First-principles data

* ordered SbP1.5As0.5Ga in P3m1, trigonal: DFT-LDA (remark: doubtful: it includes the strain energy of another functional's geometry) ΔEf 0.06 eV atom⁻¹
* Au4Co3IrTe8 in R-3m, rhombohedral: SevenNet-l3i5 (machine-learned potential) ΔEf -0.10 eV atom⁻¹
* Sc5RhZn4 in P4/mmm: OFR2 (remark: doubtful: it includes the strain energy of another functional's geometry) ΔEf -0.51 eV atom⁻¹
* Ti3Ag3Pt2 in R-3m: DFT (PBEsol) ΔEf -0.22 eV atom⁻¹
* MgIrSn2 in Cmcm: DFT (PBEsol) ΔEf -0.37 eV atom⁻¹
* Cr2Ir in Fd-3m, cubic: r2SCAN meta-GGA ΔEf 0.05 eV atom⁻¹
* V5Ru2Fe in I4/mmm, tetragonal: mBEEF (remark: doubtful: it includes the strain energy of another functional's geometry) ΔEf -0.31 eV atom⁻¹
* MgZrO3 in Amm2, orthorhombic: RPA@r2SCAN (remark: doubtful: it includes the strain energy of another functional's geometry) ΔEf -2.99 eV atom⁻¹
* Ti2MnSe3S3 in Cm, monoclinic: rVV10 ΔEf -1.03 eV atom⁻¹
* PbHgSe2 in P4/mmm, tetragonal: HSE06 hybrid DFT (remark: doubtful: it includes the strain energy of another functional's geometry) ΔEf -0.05 eV atom⁻¹
* Cs2Hg2Te3 in C2/m, monoclinic: DFT (PBEsol) ΔEf -0.56 eV atom⁻¹
* YGe in F-43m, cubic: DFT (PBEsol) ΔEf 0.16 eV atom⁻¹